{"formula": "RbKPdBr₄", "sg": "Pmmm", "case": "at p = 1.5 GPa", "xc": "vdW-DF2", "lowest Γ-point phonon frequency excluding acoustic modes (imaginary reported as negative) [cm^-1]": 65.36}